Computed values

| formula | case | functional | remark | result |
|---|---|---|---|---|
| mono-H-terminated Si(111), one H per top-layer Si | etch step (*Si)SiF3 + HF(g) + H2O(g) → *SiH + H2O(g) + SiF4(g) (HF breaking the last Si-Si back bond, with H2O as the proton's relay; once the site has reacted with 2 HF), 1.15 nm² surface cell | transition-state theory on HSE06-D3(BJ)//r2SCAN+rVV10 with a CCSD(T) cluster correction | r2SCAN+rVV10 missed its lab check on barriers; a lower path may exist | log10 of the first-order rate constant in s⁻¹ for reaction of the adsorbed reactant at 25 °C -7.2; log10 of the first-order rate constant in s⁻¹ for reaction of the adsorbed reactant at 250 °C 1.2; log10 of the first-order rate constant in s⁻¹ for reaction of the adsorbed reactant at 600 °C 5.7 |
| H-terminated Si(001)-(2×1) except at the reaction site | reaction CH3* + H* → CH4(g) (recombinative desorption) at the two atoms of one dimer (Si-CH3 and Ge-H), 2.36 nm² surface cell | transition-state theory on HSE06-D3(BJ)//r2SCAN+rVV10 | r2SCAN+rVV10 missed its lab check on barriers; a higher saddle may lie on the way; other bonds change too; the surface rearranged as it relaxed | lg(k/s⁻¹) at 400 °C -5.4; lg(k/s⁻¹) at 600 °C -1.1; lg(k/s⁻¹) at 800 °C 1.7; lg(k/s⁻¹) at 1000 °C 3.6 |
| OH-terminated amorphous SiO$_{2}$ (4.1 OH nm⁻²) | etch step (*O)2Si(OH)2 + H2O(g) + H2O(g) → (*O)Si(OH)3 + *OH + H2O(g) (H2O breaking the Si-O back bond, with a second H2O as the proton's relay; once the site has reacted with 1 H2O), at the silicon atom originally bound to oxygen at 1.62, 1.63, 1.63 and 1.64 Å, with the 1.63 Å bond being cleaved, 1.45 nm² slab model | transition-state theory on r2SCAN+rVV10 | this method missed its lab check on barriers; a higher saddle may lie on the way; one patch of a glass that a learned potential made; one site of one small amorphous model; the surface is metastable, as it has a lower form | base-10 logarithm of the first-order rate constant in s⁻¹ for reaction of the adsorbed reactant at 25 °C -8.3; base-10 logarithm of the first-order rate constant in s⁻¹ for reaction of the adsorbed reactant at 250 °C -0.2; base-10 logarithm of the first-order rate constant in s⁻¹ for reaction of the adsorbed reactant at 600 °C 4.0 |